First-principles data

Mg2STe (R3m), +3% biaxial strain in the (0001) plane
functional: AM05
E(ε) − E(0): 12.03 meV/atom
half-trace of the in-plane stress tensor (compression negative): 2.112 GPa

N3Cl (Cmc21), at 8 GPa
functional: HSE06+D3
atomic volume: 12.9 Å³ per atom

As1 Cd1 Na1 (F-43m, #216)
functional: DFT-PBEsol
lowest ω_opt(Γ) (< 0 if imaginary): 130.8 cm^-1

Hf4 Mg3 Zr2 (P-1, #2)
functional: rev-vdW-DF2
remark: doubtful: the cell isn't fully relaxed
atomic volume: 22.9 Å³ per atom

ZrNb5N6 (P-6m2)
functional: DFT-PBEsol
atomic volume: 10.6 Å³ per atom

Ag1 Ba2 Cu1 (R3m, #160)
functional: DFT-HSE06
remark: without LO-TO splitting
ω_max(Γ): 124 cm^-1

Y3Sc2AlN6 (P3m1)
functional: PET-OMat-S (machine-learned potential)
elastic constant C44: 114.1 GPa
polycrystalline Poisson's ratio ν (Hill average): 0.242
polycrystalline longitudinal elastic wave velocity v_l: 7.874 km/s
speed of sound (shear waves, polycrystal): 4.592 km/s
Debye temperature from elastic constants: 651.9 K

TaCo2Al (Fm-3m), -1.5% uniaxial strain along [110]
functional: DFT-PBEsol
remark: without LO-TO splitting
ω_max(Γ): 337 cm^-1

SrSnO3 (R-3c)
functional: DFT-r2SCAN
average high-frequency dielectric constant: 3.964
long-wavelength index of refraction (isotropic average): 1.991
signed birefringence (n_ε − n_ω): -0.024

Al5 Ga2 P4 Sb3 (R3m, #160), +3% equibiaxial strain in (11-20)
functional: DFT-PBEsol
lowest ω_opt(Γ) (< 0 if imaginary): 33.71 cm^-1

Cd1 S1 Se1 Zn1 (Cm, #8)
functional: optB86b-vdW
remark: doubtful: it includes the strain energy of another functional's geometry
ΔE_mix vs. Cm Cd2SSe and Cm Zn2SSe: 9.456 meV/atom

ScInN2 (P3m1)
functional: MS-B86bl
average electron effective mass: 0.19 m_e

Cd3 Mg2 S4 Se1 (R3m, #160)
functional: DFT-r2SCAN
average electron effective mass: 0.20 m_e

Ca2 Hf1 Li2 Se5 (C2/m, #12)
functional: DFT-r2SCAN
average electron effective mass: 0.43 m_e

delafossite ScCuO2 (R-3m, #166)
functional: DFT-r2SCAN
lowest ω_opt(Γ) (< 0 if imaginary): 138.0 cm^-1

Nb3 Pb1 (Cmcm, #63)
functional: HISS
calculated band gap: 0.00 eV
experiment: Nb3 Pb1 (A15, Pm-3n): band gap = 0 eV (a metal, no gap)

Be5 Se2 Te3 (I-4m2, #119)
functional: DFT-PBEsol
remark: without LO-TO splitting
ω_max(Γ): 565 cm^-1

Mo1 S1 Te1 (C2/m, #12), in the HfSTe lattice
functional: DFT-HSE06
magnetic moment per atom: 0.68 μB/atom

Hf3 S2 Se2 Te2 (P3m1, #156), (0001) plane strained biaxially by -2.25%, remaining dimensions unchanged
functional: r2SCAN+D3(BJ)
lowest ω_opt(Γ) (< 0 if imaginary): 18.23 cm^-1

Cu2 Pt3 (R-3m, #166), 8 GPa
functional: DFT-HSE06
atomic volume: 13.6 Å³ per atom

Al1 N2 Si1 Zr4 (P-6m2, #187)
functional: DFT-r2SCAN
density of states within about 0.2 eV of the Fermi energy: 0.375 states/eV per atom

Al4 As1 N1 P2 (Pmm2, #25), uniaxially strained by +0.5% along [001]
functional: DFT-r2SCAN
remark: without LO-TO splitting
ω_max(Γ): 541 cm^-1

As1 N1 (Cm, #8)
functional: PET-OMat-S+D3(BJ) (machine-learned potential)
atomic volume: 24.1 Å³ per atom

Au1 Hf3 Sn1 Zr3 (R3, #146)
functional: optB88-vdW
density of states within about 0.4 eV of the Fermi energy: 0.843 states/eV per atom

Br4 In3 Tl1 (Cmmm, #65)
functional: DFT-HSE06
calculated minimum vertical band gap: 1.830 eV

BaRuIn3 (Pm-3m)
functional: DFT-HSE06
lowest ω_opt(Γ) (< 0 if imaginary): 65.43 cm^-1

ZrRuZn2 (P4/mmm), on the lattice of ZrRuAu2
functional: DFT-r2SCAN
density of states within about 0.2 eV of the Fermi energy: 0.651 states/eV per atom
direction-averaged Drude plasma frequency: 5.590 eV
Drude ħω_p (ab-plane component): 5.980 eV
free-carrier plasma energy in the c direction: 4.713 eV
product of resistivity and electron mean free path, averaged over directions: 9.350 10⁻¹⁶ Ω m²
in-plane ρλ product: 8.171 10⁻¹⁶ Ω m²

TaPt5 (Cmmm), at 2 GPa
functional: rVV10
density of states within about 0.2 eV of the Fermi energy: 0.750 states/eV per atom

Mg3 N2 (P63/mmc, #194), -0.75% equibiaxial strain in (0001)
functional: DFT-r2SCAN
lowest ω_opt(Γ) (< 0 if imaginary): 142.5 cm^-1

Mg2Zn3CdSe2Te4 (C2)
functional: DFT-r2SCAN
hole conductivity effective mass (directional harmonic mean): 0.330 m_e
Γ-point frequency of the computational cell's topmost phonon branch: 284.7 cm^-1
ΔE_mix vs. Imm2 MgZn2SeTe2 and Imm2 MgCd2SeTe2: 6.155 meV/atom

K1 Na1 S1 (Pnma, #62), in the KCuS lattice
functional: DFT-r2SCAN
remark: without LO-TO splitting
ω_max(Γ): 409 cm^-1

Lu2 Mn3 Ni1 Sn4 (C222, #21)
functional: DFT-r2SCAN
remark: doubtful; without LO-TO splitting
ω_max(Γ): 244 cm^-1